Calculated properties

At the r2SCAN+rVV10 level, a randomly mixed alloy of Hf(S1−xSex)2 (x = 0.7595) in P-3m1, No. 164 shows an E_f of -1.6 eV per atom.

According to r2SCAN, a random alloy of Au0.492Pt0.508 in Fm-3m has an E_f of 0.0 eV per atom.

According to r2SCAN, Ti4SiC2 in Cmcm, No. 63 has an E_f of -0.9 eV per atom.

At the r2SCAN level, In4GeS4 in Pa-3, No. 205 shows an E_f of -0.6 eV per atom.

At the r2SCAN level, Hf2Ni12P7 in P-6, No. 174 shows an E_f of -0.7 eV per atom.

At the r2SCAN level, a randomly mixed alloy of GdTaxNb1−xO4 (x = 0.375) in C2/c, No. 15 shows an E_f of -3.4 eV per atom.

According to r2SCAN, rutile tin dioxide has an E_f of -1.9 eV per atom. In experiments on it, the formation enthalpy is -581 kJ/mol (cassiterite, 298 K).

At the r2SCAN level, Ag2HgSiS4 in Pmn2_1, No. 31 shows an E_f of -0.4 eV per atom.

According to r2SCAN+rVV10, a randomly mixed alloy of CuAlxGa1−xTe2 (x = 0.25) in I-42d, No. 122 has an E_f of -0.3 eV per atom.

According to r2SCAN+rVV10, TlOsOBr4 in C2/m has an E_f of -0.7 eV per atom.

According to r2SCAN, a randomly mixed alloy of GaxMo1−xAs (x = 0.933) in F-43m, No. 216 has an E_f of -0.4 eV per atom.

According to r2SCAN+U, a randomly mixed alloy of LuxY1−xVO3 (x = 0.375) in Pnma, No. 62 has an E_f of -3.3 eV per atom.

According to r2SCAN, a randomly mixed alloy of NbxTb1−xB2 (x = 0.5) in P6/mmm, No. 191 has an E_f of -0.7 eV per atom.

At the r2SCAN level, Cu2NiMn3O8 in R-3m, No. 166 shows an E_f of -1.6 eV per atom.

At the r2SCAN+rVV10 level, Nb2NiSe5 in Cmcm shows an E_f of -0.8 eV per atom.

At the r2SCAN level, InGa3N4 in Cm, No. 8 shows an E_f of -0.5 eV per atom.

At the r2SCAN+rVV10 level, AgNb2Se2S4 in C2/m, No. 12 shows an E_f of -0.8 eV per atom.

According to r2SCAN, a randomly mixed alloy of ZrGexSi1−xO4 (x = 0.5) in I4_1/a, No. 88 has an E_f of -3.1 eV per atom.

According to r2SCAN, YbCd in Pm-3m has an E_f of -0.4 eV per atom.

At the r2SCAN+U level, ferrous pyrophosphate (Fe2P2O7) in P-1, No. 2 shows an E_f of -2.2 eV per atom.

According to r2SCAN+U, a randomly mixed alloy of LuxY1−xNiO3 (x = 0.25) in Pnma, No. 62 has an E_f of -2.5 eV per atom.

According to r2SCAN, Zr3Al2O in P4_132, No. 213 has an E_f of -1.3 eV per atom.

According to r2SCAN+rVV10, a randomly mixed alloy of CdxZn1−xSe (x = 0.886) in P6_3mc, No. 186 has an E_f of -0.7 eV per atom.

At the r2SCAN+rVV10 level, a randomly mixed alloy of MoxRu1−xS2 (x = 0.75) in R3m, No. 160 shows an E_f of -0.8 eV per atom.